Simulation summary

| formula | space group | case | method | remark | result |
|---|---|---|---|---|---|
| monoclinic hafnium oxide | P2₁/c | complex of carbon on the oxygen site and tungsten on the hafnium site, charge -1, spin 1/2, on the O site with 4 Hf at a mean 2.20 Å, about C1 symmetry, nucleus: W with 1 C at 1.85 Å and 6 O at 2.00 to 2.71 Å, part of the defect and with the most spin | PBEsol on HSE06 geometries | - | Voronoi atomic spin population ρ 0.718 electrons |
| A-type lanthanum oxide | - | antimony on the lanthanum site, net spin 0 μB at charge +2 and 1 μB at charge +1, in a metastable form at charge +1 | DD-r²SCAN | one charge is never the lowest (negative U); one vibration describes it poorly; from an extrapolated curve; such barriers missed their lab check, and real ones can be far lower | classical electron capture barrier at charge +2 from the configuration coordinate diagram 0.13 eV |
| Al₇InN₈ | Cm | platinum interstitial, an ordered alloy | DFT-r2SCAN | the spin is unsure; a lower state may be missing | no. of unpaired electrons for defect charge +4 0.0; no. of unpaired electrons for defect charge +2 0.0; no. of unpaired electrons for defect charge +1 1; no. of unpaired electrons for defect charge 0 0.0; on-site magnetic moment of Pt in the +1 charge state, integrated over the PAW sphere 0.27 Bohr magnetons |
| Nd-doped polar orthorhombic HfO₂ (Pca2₁) with Nd on 6.25% of cation sites and charge-compensating vacancies on 1.56% of O sites | - | clamped to the polar phase's (111) plane at 0% biaxial strain, in its own lowest orientation, one quasi-random Hf30Nd2O63 cell | DFT-r2SCAN | not checked against measurements | ΔE relative to the polar Pca2_1 film 0.0 meV per formula unit |
| homogeneous gas-phase protolytic reaction between RuHCl₃ and H₂ producing RuH₂Cl₂ and HCl | - | - | CCSD(T)//ωB97X-D3(BJ) | the same calculation in ωB97M-V missed its lab check on activation energies; a ground state's spin is unsure; its basis overbinds saddles with such heavy atoms, so the barrier is probably too low | activation enthalpy at 298 K relative to the separated reactants on the singlet surface 56.6 kJ/mol |
| gas-phase TS for protolytic formation of Si(OCH₃)(OH)₃ from Si(OCH₃)₂(OH)₂ and H₂O with release of CH₃OH | - | singlet path | ωB97X-D3(BJ) | - | incipient H–O bond distance 1.13 angstrom; forming-bond H-O Mayer BO 0.56 |
| corundum (alumina) | - | complex of carbon on the oxygen site and magnesium on the aluminum site, charge 0, spin 1/2, about C1 symmetry, nucleus: Al with 5 O at 1.79 to 2.06 Å and 1 C at 2.00 Å, 2.0 Å from the atom with the most spin | PBEsol on HSE06 geometries | - | Voronoi atomic spin population ρ 0.025 electrons |
| low-cristobalite SiO₂(101) (single-silanol coverage: 4.9 nm⁻²) | - | band of the Si-O stretch of OH bonded to Si (mixed with the bend of OH bonded to Si; motion of the slab's own bonds; 5 modes per cell) at the reacting site after the step Hf-O-H* + AlMe3 → Hf-O-AlMe2* + CH4 (earlier: HfCl4 binds at O-H and loses Cl as HCl, then H2O replaces the grafted group's Cl with OH, releasing HCl (three times)), 1.6 nm² cell | r²SCAN+rVV10 | not checked against measurements; the product may have lower forms | IR intensity per cell with the field normal to the surface 200 km/mol |
| α-AlF3(01-12) at its fivefold site | - | reaction Al* + 3 F* + DME(g) → Al vacancy + AlF3(DME)(g) (DME = 1,2-dimethoxyethane) at a top Al atom (originally bonded to 5 F), 1.92 nm² cell | HSE06-D3(BJ)//r²SCAN+rVV10 | not checked against measurements | overall reaction energy per atom removed 3.66 eV |
| Mn diffusion along the (101̄2)[12̄10] symmetric tilt grain boundary in hcp Ru | - | - | RPBE | the same calculation in r2SCAN missed its lab check; may depend on the cell's width | E_m(Mn_i) along [101̄1̄], interstitial or interstitialcy 2.24 eV |
| polar o-phase (Pca21) Hf₀.₅Zr₀.₅O₂ (100) film with 6 layers of metal ions and vacuum on both sides | - | polar axis c, Hf and Zr in alternate planes, 1×2 cell, bare, doped with 1 Ba for Hf and 1 O vacancy per 51 Å² cell, dopants in the outermost cation layer at the face with the lower vacuum level before doping | one-shot HSE06 on r²SCAN+rVV10 orbitals and geometries | not checked against measurements; the k-mesh can miss a band edge | ionisation energy at the face with the higher vacuum level before doping 8.36 eV; surface ionization energy, face with the lower undoped-film vacuum level 6.32 eV; χ at the face whose vacuum level was higher before doping 3.87 eV; χ, face with the lower vacuum level pre-doping 1.83 eV; computed electronic band gap (counting any surface states) 4.49 eV |
| initially bare Ir(100), after adsorbing 20.4 F per nm² | - | removal of one surface atom as IrF4(g), 1.18 nm² cell | r²SCAN+rVV10 | not checked against measurements; a rebuilt layer, which a real surface needn't reach; an upper bound | E_rem, lowest value among the sites found, any ligands sourced from the surface 1.19 eV |